Computed values

* Mg2Pt2Zn3 in C2/m: DFT (r2SCAN) interband ε2 (0.5 eV) 83, interband ε2 (0.75 eV) 53, interband ε2 (1 eV) 37, interband ε2 (1.25 eV) 23, interband ε2 (1.5 eV) 15, interband ε2 (2 eV) 9.0
* F₈HfPd₂ in C2/m, monoclinic: DFT (r2SCAN) formation energy -2.55 eV/atom
* FrRbTe₄ in P4/mmm, tetragonal: hybrid DFT (HSE06) computed band gap with spin-orbit coupling 0.00 eV
* CRuSc₂Zn in P4/mmm, tetragonal: DFT (r2SCAN) volume 15.9 Å³/atom
* AlPd₃Zn₂Zr₃ in Amm2, orthorhombic: DFT (r2SCAN) electrons per atom (filled shells, Zr 4d) 3.1, band centre from the Fermi level (filled shells, Zr 4d) -2.26 eV, electrons per atom (filled shells, Pd 4d) 9.2, band centre from the Fermi level (filled shells, Pd 4d) -3.99 eV, electrons per atom (filled shells, Zn 3d) 9.9, band centre from the Fermi level (filled shells, Zn 3d) -7.23 eV
* Au₂Gd₅Sb in I4/mcm, tetragonal: DFT (r2SCAN) volume 27.3 Å³/atom
* CaPdPt₂Si₂ in P-3m1, trigonal: DFT (r2SCAN) (remark: metallic, and in good metals electrons carry most of the heat) bulk over shear modulus 2.57, longitudinal sound speed 4.34 km/s, transverse sound speed 2.20 km/s, mean sound speed 2.46 km/s, Debye temperature 283 K, minimum lattice thermal conductivity 0.72 W/(m K)
* CoGa₂MnRh₄ in P4/mmm, tetragonal: DFT (r2SCAN) states at the Fermi level 0.26 per eV per atom
* CeK₂TbTe₄ in P2/m, monoclinic: r²SCAN+rVV10 nearest neighbours (Tb–Te) 3.11 Å, nearest neighbours (Ce–Te) 3.19 Å, nearest neighbours (K–Te) 3.46 Å
* V6WMo5 in Immm: DFT (r2SCAN) states at Fermi level with spin-orbit coupling 0.66 per eV per atom
* AgUVO6 in P21/c: DFT (r2SCAN) hole mass (at 5° from a) 5.0 m_e, hole mass (along b) 14 m_e, hole mass (at 5° from the normal to the ab plane) 15 m_e
* As₂NZr₆ in C2/m, monoclinic: DFT (r2SCAN) plasma frequency 2.88 eV, rms Fermi velocity 3.23 ×10⁵ m/s, resistivity times mean free path 20.2 ×10⁻¹⁶ Ω m², lowest plasma frequency 1.85 eV, highest plasma frequency 3.76 eV, resistivity times mean free path along best axis 12.2 ×10⁻¹⁶ Ω m²
* As₂IrSr in Cmcm, orthorhombic, Ir-193 Moessbauer spectrometry: DFT (r2SCAN) isomer shift against Ir metal (Ir) 0.00 mm/s
* CuSe₃TiTl in P2₁/m, monoclinic: DFT (r2SCAN) mean electron effective mass 1.50 m_e
* Rb₄Re₆S₁₃ in C2/c, monoclinic: r²SCAN+rVV10 shifted to the HSE06 gap refractive index at long wavelengths 2.64, electronic permittivity 6.96, refractive index at 589 nm 2.92, birefringence at long wavelengths 0.107, birefringence at 589 nm 0.175, onset of direct absorption at 1 per μm 2.38 eV
* Li₂Sr₂Te₅U in C2/m, monoclinic: r²SCAN+rVV10 hole mass (along b) 0.37 m_e, hole mass (along a) 2.2 m_e
* columbite-type O₆V₂Zn: DFT (r2SCAN) elastic constant (C11) 267 GPa, elastic constant (C12) 104 GPa, elastic constant (C13) 127 GPa, elastic constant (C22) 210 GPa, elastic constant (C23) 123 GPa, elastic constant (C33) 283 GPa
* GaLa₂Sn₈ in P4/mmm, tetragonal: DFT (r2SCAN) resistivity times mean free path along worst axis 22.8 ×10⁻¹⁶ Ω m²
* AsCrTe₄ in P2/m, monoclinic: r²SCAN+rVV10 electrons per atom (filled shells, Cr 3d) 4.9, band centre from the Fermi level (filled shells, Cr 3d) -2.09 eV, electrons per atom (filled shells, As 4s) 1.9, band centre from the Fermi level (filled shells, As 4s) -10.87 eV, electrons per atom (filled shells, As 4p) 3.1, band centre from the Fermi level (filled shells, As 4p) -4.16 eV
* GaNi₆Ru in Fmmm, orthorhombic: DFT (r2SCAN) interband ε2 (0.5 eV) 89, interband ε2 (0.75 eV) 69, interband ε2 (1 eV) 60, interband ε2 (1.25 eV) 54, interband ε2 (1.5 eV) 42, interband ε2 (2 eV) 25
* BaFePr₂S₅ in I4/mcm, tetragonal: DFT (r2SCAN) electron density of states mass 6.1 m_e, effective density of conduction states at 300 K 3.8e+20 per cm³, distance to the next conduction band of its spin 0.01 eV, hole mass 3.7 m_e, hole density of states mass 4.9 m_e, effective density of valence states at 300 K 2.8e+20 per cm³
* CoFe₂Ga₂RhTi₂ in P-4m2, tetragonal: DFT (r2SCAN) mean Bader basin volume (Ti) 9.0 Å³, mean Bader basin volume (Fe) 13.0 Å³, mean Bader basin volume (Co) 13.8 Å³, mean Bader basin volume (Rh) 17.5 Å³, mean Bader basin volume (Ga) 12.4 Å³
* Fr₆NiO₈Si₂ in P-1, triclinic: hybrid DFT (HSE06) computed least direct gap 3.59 eV, computed band gap with spin-orbit coupling 3.51 eV
* ZrTiCu2 in Fm-3m: DFT (r2SCAN) elastic constant (C11) 166 GPa, elastic constant (C12) 111 GPa, elastic constant (C44) 43.8 GPa
* CSnTiV in P-3m1, trigonal: DFT (r2SCAN) bulk modulus 150 GPa
* AsCr₂Se in P-6m2, hexagonal: DFT (r2SCAN) formation energy -0.55 eV/atom
* cubic antifluorite Cl₆IrK₂: r²SCAN+rVV10 states at Fermi level with spin-orbit coupling 0.38 per eV per atom, cohesive energy with spin-orbit coupling 3.32 eV/atom
* Nb₆TaZn in Amm2, orthorhombic: DFT (r2SCAN) unscreened plasma energy of free electrons 5.35 eV, least unscreened plasma energy over polarisations 4.90 eV, lowest plasmon 20.79 eV, plasmonic quality −ε1/ε2 at 633 nm 0.38, sunlight absorbed by an opaque piece 32 %, daylight through a 10 nm film 17 %
* Fe₃Ti in Fm-3m, cubic: DFT (r2SCAN) states at the Fermi level 0.66 per eV per atom
* CrTiV in Imma, orthorhombic: DFT (r2SCAN) states at the Fermi level per eV per atom of its element (Ti 3d) 1.50, states at the Fermi level per eV per atom of its element (V 3d) 1.14, states at the Fermi level per eV per atom of its element (Cr 3d) 0.75
* SbSe in C2/m, monoclinic: r²SCAN+rVV10 shear modulus 10.9 GPa, Young's modulus 28.4 GPa, Poisson ratio 0.30, density 5.64 g/cm³, hydrostatic bulk modulus 19.6 GPa, universal anisotropy index 9.1
* C₂₂H₂₀CuN₄O₆ in P-1, triclinic: r²SCAN+rVV10 elastic constant (C11) 16.7 GPa, elastic constant (C12) 21.6 GPa, elastic constant (C13) 9.1 GPa, elastic constant (C22) 66.3 GPa, elastic constant (C23) 2.5 GPa, elastic constant (C33) 34.7 GPa